Simulation summary

LAK on r²SCAN geometries gives an O atom (neighbours Ga at 1.79 Å (which has 4 O), Zn at 1.91 Å (4 O), Zn at 1.92 Å (4 O); 2.41 Å from the defect) at interstitial H (charge 0; as H on metal; nearest metals Zn at 1.8 Å, Zn at 2.0 Å, In at 2.3 Å, Ga at 2.7 Å and Ga at 3.1 Å) in amorphous InGaZnO4 cooled from the melt at 270 K/ps (remark: a learned potential made the glass; this form is never the stable one in HSE06) a s-projected atomic spin population (PAW sphere) of 0.004 electrons and a p-orbital spin population in the atom's PAW sphere of 0.081 electrons.